DFT results

* MoSeTe (#164), (0001) in-plane biaxial strain of +1.5%: rev-vdW-DF2 out-of-plane strain ε⊥ for the (0001) orientation -0.726 %
* WMoTe4 (#187), (0001) in-plane biaxial strain of -0.75%: rev-vdW-DF2 out-of-plane strain ε⊥ for the (0001) orientation 0.373 %
* RbLaS2 (#166), (0001) in-plane biaxial strain of -1%: DFT-PBE out-of-plane strain ε⊥ for the (0001) orientation 0.724 %
* Hf2Zr2TiN5 (#166), (0001) in-plane biaxial strain of +1%: DFT-PBEsol out-of-plane strain ε⊥ for the (0001) orientation -0.832 %